Simulation summary

Crystal  System  Theory  Remark  Core-level N 1s binding energy (from the vacuum level of the adsorbate-free surface, calibrated to one measured line) [eV]
bare (-111) surface of monoclinic ZrO2  N atom (bonded to 2 C and Si) of intact adsorbed SiH2(NEt2)2, coverage 0.75 per nm²  HSE06 ΔSCF on r2SCAN+rVV10 geometries  its lab check passed, but had no case like this  403.10